Calculated properties

crystal; space group; case; method; remark; result
monoclinic Bi14O24S; Cm; -; r2SCAN meta-GGA; has imaginary modes; "electronic dielectric constant 5.03; optical refractive index 2.24; birefringence Δn 0.031; sub-bandgap reflectance 0.147; optical polarizability 89.7 Å³ per formula unit; highest polar LO phonon frequency 1116 cm⁻¹"
scheelite-type hafnium germanate; -; -; r2SCAN meta-GGA; -; static dielectric constant ε0 16.2
orthorhombic ordered Mg0.5Zn0.5F2; Pnc2; at 300 kelvin; r2SCAN meta-GGA; -; "phonon thermal conductivity in the a direction inside one 100 nm grain 4.8 W m-1 K-1; κL ∥ b (within one 100 nm grain) 4.4 W m-1 K-1; lattice thermal conductivity along the c axis within a single 100 nm grain 5.2 W m-1 K-1"
CsVS2; C2/c; at 600 K; r2SCAN+rVV10; -; "median group speed of heat-carrying modes in the direction of poorest heat conduction 1.3 km/s; κ-weighted median phonon lifetime for transport along the least conductive direction 4.8 ps"
tetragonal BiAl2S4 (bismuth aluminum sulfide); P4/nnc; mobile electrons; HSE06 + spin-orbit coupling; -; "thermoelectric power at 600 K and a carrier density of 1e+18 cm⁻³ -678 μV K⁻¹; thermoelectric power at 600 K and a carrier density of 1e+19 cm⁻³ -479 μV K⁻¹; thermoelectric power at 600 K and a carrier density of 1e+20 cm⁻³ -280 μV K⁻¹; thermoelectric power at 600 K and a carrier density of 1e+21 cm⁻³ -75 μV K⁻¹"
rhombohedral Zn3Al2S6 (zinc aluminum sulfide); R3; -; r2SCAN meta-GGA; -; "stiffness matrix element C11 90.1 GPa; stiffness matrix element C12 34.2 GPa; stiffness matrix element C13 28.8 GPa; stiffness matrix element C33 124 GPa; stiffness matrix element C44 27.3 GPa; stiffness matrix element C14 0.0 GPa"
NaNiIO6; P312; -; r2SCAN meta-GGA; -; "energy above hull (E_hull) 0.0 meV/atom; E_coh 3.51 eV atom⁻¹; volumetric mass density 4.62 g/cc; formation energy per atom including spin-orbit coupling -0.830 eV atom⁻¹"
monoclinic ordered Sb2Se1.5S1.5; P2_1/m; -; r2SCAN+rVV10; -; "√⟨u_a²⟩ of Sb at 298 K 0.143 Å; rms displacement of Sb along the b axis at 298 K 0.119 Å; u_rms,∥c(Sb, 298 K) 0.128 Å; √⟨u_a²⟩ of Se at 298 K 0.117 Å; rms displacement of Se along the b axis at 298 K 0.113 Å; u_rms,∥c(Se, 298 K) 0.123 Å"